Simulation summary

We ran HSE06 on r2SCAN+rVV10 geometries on a free-standing (100) film of 3 cation layers cut from antipolar orthorhombic (Pbca) HfO2 (indexed on a 10.0 × 5.2 × 5.0 Å cell, bare) (remark: not checked against measurements; it may have no barrier to the lower form; only metastable; the k-mesh can miss a band edge) and found that its electron affinity (from the bulk band edge, face with the higher vacuum level) is 2.76 eV and its electron affinity (from the bulk band edge, face with the lower vacuum level) is 2.51 eV.
We ran one-shot HSE06 on r2SCAN+rVV10 orbitals and geometries on a free-standing (011) film of 5 cation layers cut from monoclinic (P21/c) ZrO2 (bare) (remark: not checked against measurements; the k-mesh can miss a band edge) and found that its electron affinity (from the bulk band edge, face with the higher vacuum level) is 2.14 eV and its electron affinity (from the bulk band edge, face with the lower vacuum level) is 1.75 eV.
We ran HSE06 on r2SCAN+rVV10 geometries on a freestanding (011)-oriented Hf0.5Zr0.5O2 thin film 6 cation layers thick, cut from the ferroelectric orthorhombic Pca2_1 phase (polar axis [001], Hf planes alternating with Zr planes, adsorbed F⁻ (positive face) and F on O sites (negative face), each at a coverage of 1 per 37 Å²) (remark: not checked against measurements; the k-mesh can miss a band edge) and found that its electron affinity (from the bulk band edge, polarization's positive face) is 3.66 eV and its electron affinity (from the bulk band edge, polarization's negative face) is 1.63 eV.